Formula	Space group	Method	Result
NpMoC2	Pnma	r2SCAN	6d-projected local density of states at the Fermi level per eV per neptunium atom 0.12; 5f-projected local density of states at the Fermi level per eV per neptunium atom 1.01; 4d-projected local density of states at the Fermi level per eV per molybdenum atom 0.41; 2p-projected local density of states at the Fermi level per eV per carbon atom 0.12
KEu(NH2)3	#14	r2SCAN	5d-projected local density of states at the Fermi level per eV per europium atom 0.034; 4f-projected local density of states at the Fermi level per eV per europium atom 1.34; 2p-projected local density of states at the Fermi level per eV per nitrogen atom 0.021; 1s-projected local density of states at the Fermi level per eV per hydrogen atom 0.005
V12PtGa3	#47	r2SCAN	3d-projected local density of states at the Fermi level per eV per vanadium atom 1.16; 5d-projected local density of states at the Fermi level per eV per platinum atom 0.23; 4s-projected local density of states at the Fermi level per eV per gallium atom 0.021; 4p-projected local density of states at the Fermi level per eV per gallium atom 0.22
Hf2TiCu4Si4	Immm	r2SCAN	5d-projected local density of states at the Fermi level per eV per hafnium atom 0.88; 3d-projected local density of states at the Fermi level per eV per titanium atom 1.64; 3d-projected local density of states at the Fermi level per eV per copper atom 0.090; 3p-projected local density of states at the Fermi level per eV per silicon atom 0.12
Ba3Pt4In4	#71	r2SCAN	5d-projected local density of states at the Fermi level per eV per barium atom 0.28; 5d-projected local density of states at the Fermi level per eV per platinum atom 0.15; 5s-projected local density of states at the Fermi level per eV per indium atom 0.047; 5p-projected local density of states at the Fermi level per eV per indium atom 0.48
Y7RuI12	#148	r2SCAN+rVV10	4d-projected local density of states at the Fermi level per eV per yttrium atom 0.55; 4d-projected local density of states at the Fermi level per eV per ruthenium atom 0.023; 5p-projected local density of states at the Fermi level per eV per iodine atom 0.038
Y2RuSn2	#12	r2SCAN	4d-projected local density of states at the Fermi level per eV per yttrium atom 0.50; 4d-projected local density of states at the Fermi level per eV per ruthenium atom 0.69; 5s-projected local density of states at the Fermi level per eV per tin atom 0.019; 5p-projected local density of states at the Fermi level per eV per tin atom 0.22
ZrMnNi	#74	r2SCAN	4d-projected local density of states at the Fermi level per eV per zirconium atom 0.99; 3d-projected local density of states at the Fermi level per eV per manganese atom 0.33; 3d-projected local density of states at the Fermi level per eV per nickel atom 0.45
Ti11CuP8	#55	r2SCAN	3d-projected local density of states at the Fermi level per eV per titanium atom 1.01; 3d-projected local density of states at the Fermi level per eV per copper atom 0.10; 3p-projected local density of states at the Fermi level per eV per phosphorus atom 0.062
La2Am	#166	r2SCAN	5d-projected local density of states at the Fermi level per eV per lanthanum atom 0.79; 4f-projected local density of states at the Fermi level per eV per lanthanum atom 0.090; 6d-projected local density of states at the Fermi level per eV per americium atom 0.54; 5f-projected local density of states at the Fermi level per eV per americium atom 0.30
Mg2Rh2Ga	#127	r2SCAN	4d-projected local density of states at the Fermi level per eV per rhodium atom 0.27; 4s-projected local density of states at the Fermi level per eV per gallium atom 0.033; 4p-projected local density of states at the Fermi level per eV per gallium atom 0.24
HfNiZn	#189	r2SCAN	5d-projected local density of states at the Fermi level per eV per hafnium atom 0.92; 3d-projected local density of states at the Fermi level per eV per nickel atom 0.39; 3d-projected local density of states at the Fermi level per eV per zinc atom 0.015
Cu3Se8	R-3	r2SCAN	3d-projected local density of states at the Fermi level per eV per copper atom 0.59; 4p-projected local density of states at the Fermi level per eV per selenium atom 0.80
Sc3Rh2Ag	P4/mmm	r2SCAN	3d-projected local density of states at the Fermi level per eV per scandium atom 0.48; 4d-projected local density of states at the Fermi level per eV per rhodium atom 0.24; 4d-projected local density of states at the Fermi level per eV per silver atom 0.061
V2Ni2Ga	#65	r2SCAN	3d-projected local density of states at the Fermi level per eV per vanadium atom 0.93; 3d-projected local density of states at the Fermi level per eV per nickel atom 0.45; 4s-projected local density of states at the Fermi level per eV per gallium atom 0.034; 4p-projected local density of states at the Fermi level per eV per gallium atom 0.16
La8Mg2Ag	#12	r2SCAN	5d-projected local density of states at the Fermi level per eV per lanthanum atom 1.17; 4f-projected local density of states at the Fermi level per eV per lanthanum atom 0.12; 4d-projected local density of states at the Fermi level per eV per silver atom 0.087
Ca2Cu2In	#65	r2SCAN	3d-projected local density of states at the Fermi level per eV per calcium atom 0.46; 3d-projected local density of states at the Fermi level per eV per copper atom 0.071; 5s-projected local density of states at the Fermi level per eV per indium atom 0.042; 5p-projected local density of states at the Fermi level per eV per indium atom 0.90
La2RhTl8	#123	r2SCAN	5d-projected local density of states at the Fermi level per eV per lanthanum atom 0.57; 4f-projected local density of states at the Fermi level per eV per lanthanum atom 0.13; 4d-projected local density of states at the Fermi level per eV per rhodium atom 0.45; 6s-projected local density of states at the Fermi level per eV per thallium atom 0.056; 6p-projected local density of states at the Fermi level per eV per thallium atom 0.29
MgAuSb	F-43m	r2SCAN	5d-projected local density of states at the Fermi level per eV per gold atom 0.043; 5s-projected local density of states at the Fermi level per eV per antimony atom 0.037; 5p-projected local density of states at the Fermi level per eV per antimony atom 0.11
Mn2Fe2Ru	#12	r2SCAN	3d-projected local density of states at the Fermi level per eV per manganese atom 0.36; 3d-projected local density of states at the Fermi level per eV per iron atom 0.50; 4d-projected local density of states at the Fermi level per eV per ruthenium atom 0.72
Ag4Zn	#87	r2SCAN	4d-projected local density of states at the Fermi level per eV per silver atom 0.038; 3d-projected local density of states at the Fermi level per eV per zinc atom 0.005
La2Rh4Ge3P	#115	r2SCAN	5d-projected local density of states at the Fermi level per eV per lanthanum atom 0.61; 4f-projected local density of states at the Fermi level per eV per lanthanum atom 0.063; 4d-projected local density of states at the Fermi level per eV per rhodium atom 0.38; 4s-projected local density of states at the Fermi level per eV per germanium atom 0.031; 4p-projected local density of states at the Fermi level per eV per germanium atom 0.38; 3p-projected local density of states at the Fermi level per eV per phosphorus atom 0.16
La2MnNi3P4	#115	r2SCAN	5d-projected local density of states at the Fermi level per eV per lanthanum atom 0.20; 4f-projected local density of states at the Fermi level per eV per lanthanum atom 0.064; 3d-projected local density of states at the Fermi level per eV per manganese atom 0.44; 3d-projected local density of states at the Fermi level per eV per nickel atom 0.44; 3p-projected local density of states at the Fermi level per eV per phosphorus atom 0.20
Sc8OS3	#166	r2SCAN	3d-projected local density of states at the Fermi level per eV per scandium atom 0.84; 2p-projected local density of states at the Fermi level per eV per oxygen atom 0.055; 3p-projected local density of states at the Fermi level per eV per sulfur atom 0.048